Within transition-state theory on ωB97M-V//r2SCAN+rVV10, the reaction C8H18O3P* + H2O → OctPO3H2 + OH* at a full inhibitor layer of octylphosphonic acid (bound by OctPO3H2 + OH* → PC8H17O3* + H* + H2O; 5.0 per nm²) on amorphous HfO₂ with 6.7×10¹⁴ OH/cm² (1.19 nm² supercell, gas pressure 10 Pa) (remark: r2SCAN+rVV10 missed its lab check on layers' densities and losses; a higher saddle may lie on the way; an unconfirmed saddle; one patch of a glass that a learned potential made; other bonds change too; the top comes before the co-reactant splits; with estimated vibrations) is found to have an Arrhenius E_a of the reaction from the adsorbed state at 250 °C of 1.10 eV, a common logarithm of the forward reaction rate coefficient (per second, from the adsorbed state) at 250 °C of 4.4, a log10 k_r (reverse reaction, k_r in s⁻¹) at 250 °C of 11.7 and a log10 of the reactive sticking coefficient at 250 °C of -12.2.
Within transition-state theory on r2SCAN+rVV10, the reaction C4H7O2* + H2 → nPrCOOH + H* at a full inhibitor layer of butanoic acid (bound by nPrCOOH → C4H7O2* + ½ H2; 5.6 per nm²) on pristine TiN(100) (1.78 nm² supercell, gas pressure 10 Pa) (remark: this method missed its lab check on layers' densities and losses; other bonds change too) is found to have an Arrhenius E_a of the reaction from the adsorbed state at 250 °C of 2.58 eV, a log10 of the pre-exponential factor for the reaction from the adsorbed state in s⁻¹ at 250 °C of 10.0, a common logarithm of the forward reaction rate coefficient (per second, from the adsorbed state) at 250 °C of -14.9, a log10 k_r (reverse reaction, k_r in s⁻¹) at 250 °C of 3.7, an Arrhenius activation energy of the gaseous product's desorption step, 250 °C of 1.42 eV and a log10(ν_des / s⁻¹) of the gaseous product at 250 °C of 19.4.